Q: What does TM give for a (10-10)-oriented Nb<sub>2</sub>ZrCN<sub>2</sub> surface [P-3m1] (10.9 Å film)?
A: The electron work function is 4.10 eV.

Task: estimate the r²SCAN result for a (110)-oriented RuPu surface [Pm-3m] (11.7 Å film) (remark: doubtful).
Answer: electron work function 3.08 eV

Q: What does r²SCAN give for a (010) thin film of SnNi<sub>2</sub>Sb (about 10 Å thick (on the ordered crystal's own axes), with In for the outermost Sn)?
A: The electron work function is 4.32 eV.

Task: estimate the r²SCAN result for a (10-11)-oriented Ag<sub>2</sub>Pt surface [P-3m1] (9.2 Å film).
Answer: electron work function 4.62 eV

Q: What does WC give for a (11-20)-oriented Cu<sub>5</sub>Ni surface [P-3m1] (6.3 Å film)?
A: The electron work function is 4.44 eV.

Q: What does MS-PBEl give for a (111)-oriented L12 Rh<sub>3</sub>Ti surface (13.2 Å film)?
A: The electron work function is 4.55 eV.

Q: What does r²SCAN give for a (010)-oriented Ga<sub>2</sub>Pt<sub>4</sub>Ca<sub>3</sub> surface [C2/m] (8.5 Å film)?
A: The electron work function is 3.72 eV.

Task: estimate the HSE result for a (100)-oriented Al<sub>6</sub>Ni<sub>3</sub>PtCo<sub>2</sub> surface [P2/m] (12.2 Å film) (remark: doubtful).
Answer: electron work function 4.75 eV